Relaxed structures from a DFT study of an ordered monolayer of the phosphonic acid C11H25O3P (R-PO(OH)2 → RPO3H* + ½ H2, R = undecyl) on bare W(110)

They can include metastable forms, forms that only their symmetry keeps from distorting, and reference structures, such as a clean host or a free molecule. Many lattices were held, and may come from another functional. Learned potentials proposed many of the starting structures, and made any amorphous part.

A slab (22 C, 48 H, 6 O, 2 P and 28 W atoms), relaxed in rev-vdW-DF2 with the first 14 atoms held:
106
Lattice="4.563 10.3248 0 -3.6504 2.5812 0 0 0 42" pbc="T T F"
W -1.825 1.291 1
W -2.738 3.872 1
W 0 3.872 1
W -0.913 6.453 1
W 1.825 6.453 1
W 0.913 9.034 1
W 3.65 9.034 1
W 0 0 3.235
W -0.913 2.581 3.235
W -1.825 5.162 3.235
W 0.913 5.162 3.235
W 0 7.744 3.235
W 2.738 7.744 3.235
W 1.825 10.325 3.235
W -1.824 1.294 5.503
W -2.737 3.874 5.495
W 0.001 3.87 5.457
W -0.912 6.452 5.486
W 1.826 6.454 5.502
W 0.913 9.036 5.498
W 3.649 9.035 5.467
W -1.822 5.165 7.606
W 1.824 10.329 7.643
W 0.9 5.144 7.685
W -0.009 7.729 7.696
W 2.742 7.738 7.736
W 4.536 10.314 7.687
W -0.891 2.607 7.761
O -1.075 2.588 9.9
O 0.018 7.596 9.918
O 2.591 7.643 9.9
O 0.914 12.828 9.86
H 2.149 5 10.148
O 1.206 5.401 10.092
H 3.117 10.35 10.291
P 1.324 6.987 10.439
O 2.164 10.723 10.398
P -2.349 1.995 10.499
H 0.621 1.923 11.774
H -1.304 4.319 12.084
C -2.415 2.465 12.236
C 1.339 7.069 12.242
H 0.857 9.185 12.233
C -2.301 3.986 12.427
H 2.564 8.835 12.444
H 2.127 6.386 12.611
H 0.371 6.659 12.587
H 1.188 12.412 12.637
C 1.556 8.499 12.748
H -1.613 1.936 12.781
H 0.487 3.838 13.533
C -2.524 4.377 13.889
H -1.436 6.25 13.863
H 0.132 1.429 14.217
C 1.216 3.296 14.166
H 0.852 10.723 14.155
C 1.396 8.641 14.262
H 2.578 10.443 14.403
H -1.792 3.845 14.528
H 0.394 8.279 14.566
C 1.573 10.09 14.71
H 2.125 7.99 14.784
H 0.343 5.683 15.383
C 0.976 3.625 15.641
H 2.074 5.49 15.684
H -0.024 3.25 15.939
C 1.077 5.11 15.983
H 0.818 12.405 15.981
C 1.391 10.333 16.206
H -2.019 1.835 16.259
H -1.95 5.641 16.26
H 0.391 9.974 16.52
C 1.541 11.809 16.573
H 2.122 9.729 16.777
H 0.251 7.46 17.266
C 0.856 5.391 17.471
H 1.981 7.236 17.541
H -0.148 1.273 17.773
H -0.146 5.021 17.768
C 0.982 6.865 17.848
H -2.068 3.618 18.033
H 1.581 4.799 18.063
C 1.346 12.115 18.058
C -3.067 3.277 18.373
H 3.996 9.185 18.38
H 2.075 11.534 18.655
H 0.223 9.208 19.135
C 0.784 7.131 19.34
H 1.947 8.951 19.41
H -0.143 3.11 19.54
H -0.222 6.783 19.647
H -2.06 5.431 19.748
C 0.943 8.604 19.72
C 0.414 1.045 19.85
H 1.504 6.521 19.921
C 0.599 2.538 20.129
H -0.589 0.726 20.197
H -2.509 3.048 20.452
C 0.749 8.867 21.212
H -0.25 8.541 21.546
H 0.848 9.938 21.452
C 0.482 2.904 21.607
H 0.601 3.988 21.766
H 1.494 8.319 21.811
H -0.501 2.613 22.013
H -2.398 4.972 22.205
